Calculated properties

PET-OMAD-S (machine-learned potential) predicts that In2AlN3 (P3m1) has a mean atomic volume of 13.8 Å³/atom.
MACE-MPA-0 (machine-learned potential) predicts that Co2Ni (P4/nmm) has a mean atomic volume of 10.9 Å³/atom.
DFT (PBEsol) predicts that InAlBi2 (F-43m, cubic) has a mean atomic volume of 34.9 Å³/atom.
GFN1-xTB (tight binding) gives GaB3N2P2 (Imm2, orthorhombic) a mean atomic volume of 14.0 Å³/atom.